Calculated properties

Formula; Space group; Theory; Average volume per atom [Å^3/atom]
CaMg2Au4Zn; R-3m; r2SCAN; 19
C10H8N2O7P2Sn3; P-1; r2SCAN+rVV10; 12
SrHg(SeO3)2; R-3; r2SCAN; 16
Cs2HgTeBr6; Fm-3m; r2SCAN+rVV10; 37
La4SnSbS2; P2/m; r2SCAN+rVV10; 30
La2Fe3Al9; C2/c; r2SCAN; 17
C14H12Br2CoO6; C2/c; r2SCAN+rVV10; 11
Li3SrTcN3; R-3; r2SCAN; 12
FrCu3S2; P-3m1; r2SCAN+rVV10; 27
Cr3FeNi12; P4/mmm; r2SCAN; 11
MgHfPtGa; F-43m; r2SCAN; 17
Sr2La6Cu3TiO16; Cmmm; r2SCAN; 14